Simulation summary

- an isolated pair of neutral Ga and Ru atoms, lowest electronic state found, spin-unrestricted: scalar-relativistic MP2 (remark: unlike r2SCAN's) net unpaired electron count at an internuclear distance of 1.8 Å 3, net unpaired electron count at an internuclear distance of 2 Å 3
- isolated neutral F–Hf diatomic system, lowest electronic state found, spin-unrestricted: scalar-relativistic r²SCAN net unpaired electron count at an internuclear distance of 0.5 Å 1, net unpaired electron count at an internuclear distance of 0.6 Å 1, net unpaired electron count at an internuclear distance of 0.7 Å 1, net unpaired electron count at an internuclear distance of 0.9 Å 3, net unpaired electron count at an internuclear distance of 1 Å 1, net unpaired electron count at an internuclear distance of 1.1 Å 1